Simulation summary

When Cd5HgS6 [P3m1, No. 156] (+2.25% [0001]/[11-20] shear strain) is calculated with r2SCAN, the mean distance to the nearest neighbour is 2.549 Å, the shortest distance from S to its first shell of neighbours is 2.545 Å and the longest distance from S to its first shell of neighbours is 2.572 Å. When GeSi7 [C2/m, No. 12] ((010) in-plane biaxial strain of +1.5%, no out-of-plane cell relaxation) is calculated with r2SCAN, the mean distance to the nearest neighbour is 2.381 Å, the shortest distance from Ge to its first shell of neighbours is 2.404 Å and the longest distance from Ge to its first shell of neighbours is 2.429 Å. When zinc-blende GaAs [F-43m] (+2% uniaxial strain along [111], other dimensions held) is calculated with PBEsol, the mean distance to the nearest neighbour is 2.462 Å, the shortest distance from Ga to its first shell of neighbours is 2.462 Å and the longest distance from Ga to its first shell of neighbours is 2.483 Å. We ran rev-vdW-DF2 on MnAsTe3 [C2/m, No. 12] (in the MnPTe3 lattice) and found that its mean distance to the nearest neighbour is 2.603 Å and its mean distance from the As site to its first shell of neighbours is 2.507 Å. We ran PBE on GeSi2C3 [P3m1, No. 156] (in the SnSi2C3 lattice) and found that its mean distance to the nearest neighbour is 1.982 Å and its mean distance from the Ge site to its 4 nearest neighbours is 2.044 Å. We ran PBEsol on CaSi2 (calcium disilicide) [Pnma, No. 62] (in the BaSi2 lattice) and found that its mean distance to the nearest neighbour is 2.697 Å and its mean distance from the Ca site to its first shell of neighbours is 3.461 Å. We ran PBE on CaSnO2 [R3m] (on the lattice of BaSnO2) and found that its mean distance to the nearest neighbour is 2.257 Å and its mean distance from the Ca site to its 4 nearest neighbours is 2.524 Å. When Ni2Pd2GeSi3 [Pm, No. 6] (in the Pt2Pd2GeSi3 lattice) is calculated with PBEsol, the mean distance to the nearest neighbour is 2.394 Å and the mean distance from the Ni site to its 10 nearest neighbours is 2.629 Å. When NiAu [R-3m, No. 166] ((0001) in-plane biaxial strain of -3%, no out-of-plane cell relaxation) is calculated with PBE, the mean distance to the nearest neighbour is 2.660 Å, the shortest distance from Ni to its first shell of neighbours is 2.660 Å and the longest distance from Ni to its first shell of neighbours is 2.725 Å. We ran PBE+D3(BJ) on Mo2Se3Te [P3m1, No. 156] ((0001) in-plane biaxial strain of +1.5%, no out-of-plane cell relaxation) and found that its mean distance to the nearest neighbour is 2.572 Å, its shortest distance from Mo to its first shell of neighbours is 2.538 Å and its longest distance from Mo to its first shell of neighbours is 2.710 Å. We ran PBE on NbMo2 [P-3m1] (+3% shear strain between [1-100] and [0001]) and found that its mean distance to the nearest neighbour is 2.753 Å, its shortest distance from Mo to its first shell of neighbours is 2.748 Å and its longest distance from Mo to its first shell of neighbours is 2.803 Å. We ran LDA on an ultrathin sheet of FeCoO4 (biaxially strained in plane by +1%) and found that its mean distance to the nearest neighbour is 1.838 Å, its height between the outermost atoms is 1.835 Å, its shortest distance from O to its first shell of neighbours is 1.829 Å and its longest distance from O to its first shell of neighbours is 1.850 Å. We ran PBEsol on Rb2AgInCl6 double perovskite [Fm-3m, No. 225] (in the Cs2AgInCl6 lattice) and found that its mean distance to the nearest neighbour is 2.773 Å and its mean distance from the Rb site to its 12 nearest neighbours is 3.671 Å. We ran PBE on Cu2ZnSnS4 (CZTS) [I-4, No. 82] (ε = +4.5% along [100], all other strain components zero) and found that its mean distance to the nearest neighbour is 2.381 Å, its shortest distance from Zn to its first shell of neighbours is 2.403 Å and its longest distance from Zn to its first shell of neighbours is 2.405 Å. We ran PBE on W2As3 [C2/m, No. 12] (ε = +1.6% along [100], all other strain components zero) and found that its mean distance to the nearest neighbour is 2.550 Å, its shortest distance from W to its first shell of neighbours is 2.550 Å and its longest distance from W to its first shell of neighbours is 2.908 Å. We ran r2SCAN on eta2-AlCu ((001) in-plane biaxial strain of +3%, no out-of-plane cell relaxation) and found that its mean distance to the nearest neighbour is 2.486 Å, its shortest distance from Al to its first shell of neighbours is 2.428 Å and its longest distance from Al to its first shell of neighbours is 3.112 Å. When Fe2CoPd [P4/mmm, No. 123] ((001) in-plane biaxial strain of -4.5%, no out-of-plane cell relaxation) is calculated with PBE, the mean distance to the nearest neighbour is 2.454 Å, the shortest distance from Co to its first shell of neighbours is 2.398 Å and the longest distance from Co to its first shell of neighbours is 2.624 Å. When Sr2PdO3 [Immm] (+2% uniaxial strain along [001], other dimensions held) is calculated with r2SCAN, the mean distance to the nearest neighbour is 2.208 Å, the shortest distance from O to its first shell of neighbours is 2.003 Å and the longest distance from O to its first shell of neighbours is 2.075 Å. When an ultrathin sheet of VSSe is calculated with PBEsol, the mean distance to the nearest neighbour is 2.381 Å, the height between the outermost atoms is 3.070 Å, the lattice constant a is 3.206 Å and the mean distance from the V site to its 6 nearest neighbours is 2.407 Å. We ran PBE on TaCu [C2/m, No. 12] ((010) in-plane biaxial strain of +2%, no out-of-plane cell relaxation) and found that its mean distance to the nearest neighbour is 2.558 Å, its shortest distance from Cu to its first shell of neighbours is 2.420 Å and its longest distance from Cu to its first shell of neighbours is 3.253 Å. We ran PBEsol on Mg2STe [P3m1, No. 156] ((0001) in-plane biaxial strain of +2%, no out-of-plane cell relaxation) and found that its mean distance to the nearest neighbour is 2.578 Å, its shortest distance from Te to its first shell of neighbours is 2.742 Å and its longest distance from Te to its first shell of neighbours is 2.842 Å. We ran PBE on Cu2InAlO4 [P-3m1, No. 164] (in the Cu2GaAlO4 lattice) and found that its mean distance to the nearest neighbour is 1.862 Å and its mean distance from the In site to its 6 nearest neighbours is 2.096 Å. When an ultrathin sheet of CaI2 (calcium iodide) is calculated with PBEsol, the mean distance to the nearest neighbour is 3.110 Å, the height between the outermost atoms is 3.527 Å, the lattice constant a is 4.438 Å and the mean distance from the Ca site to its 6 nearest neighbours is 3.110 Å. We ran LDA on HfNb2CN2 [P3m1, No. 156] ((0001) in-plane biaxial strain of +3%, no out-of-plane cell relaxation) and found that its mean distance to the nearest neighbour is 2.241 Å, its shortest distance from C to its first shell of neighbours is 2.248 Å and its longest distance from C to its first shell of neighbours is 2.279 Å. We ran PBE on In3GaP4 [P-43m, No. 215] (in the In3GaAs4 lattice) and found that its mean distance to the nearest neighbour is 2.582 Å and its mean distance from the P site to its 4 nearest neighbours is 2.635 Å. We ran PBEsol on In2Sb2PAs3 [Pmm2, No. 25] (+3.38% [010]/[001] shear strain) and found that its mean distance to the nearest neighbour is 2.694 Å, its shortest distance from Sb to its first shell of neighbours is 2.668 Å and its longest distance from Sb to its first shell of neighbours is 3.193 Å. We ran PBEsol on Ag3Cu3Sn2 [Pmm2, No. 25] ((100) in-plane biaxial strain of -1.5%, no out-of-plane cell relaxation) and found that its mean distance to the nearest neighbour is 2.712 Å, its shortest distance from Sn to its first shell of neighbours is 2.685 Å and its longest distance from Sn to its first shell of neighbours is 2.950 Å. When HfTiN2 [Pmmn] (+3% biaxial strain in the (001) plane, other dimensions held) is calculated with PBEsol, the mean distance to the nearest neighbour is 2.189 Å, the shortest distance from Ti to its first shell of neighbours is 2.158 Å and the longest distance from Ti to its first shell of neighbours is 2.252 Å. When YHfC4 [Pmmm] (+1% biaxial strain in the (001) plane, other dimensions held) is calculated with PBEsol, the mean distance to the nearest neighbour is 1.894 Å, the shortest distance from Y to its first shell of neighbours is 2.746 Å and the longest distance from Y to its first shell of neighbours is 2.932 Å. We ran LDA on PdAu2Ag2Sb [P-4m2, No. 115] (+1.5% [110]/[001] shear strain) and found that its mean distance to the nearest neighbour is 2.693 Å, its shortest distance from Pd to its first shell of neighbours is 2.671 Å and its longest distance from Pd to its first shell of neighbours is 2.939 Å. We ran PBEsol on Sr2RuSnO6 [C2/m, No. 12] (ε = +1% along [100], all other strain components zero) and found that its mean distance to the nearest neighbour is 2.100 Å, its shortest distance from Sn to its first shell of neighbours is 2.069 Å and its longest distance from Sn to its first shell of neighbours is 2.071 Å. We ran PBE on TiWSe5 [I4mm, No. 107] (in the HfWSe5 lattice) and found that its mean distance to the nearest neighbour is 2.441 Å and its mean distance from the Ti site to its 5 nearest neighbours is 2.514 Å.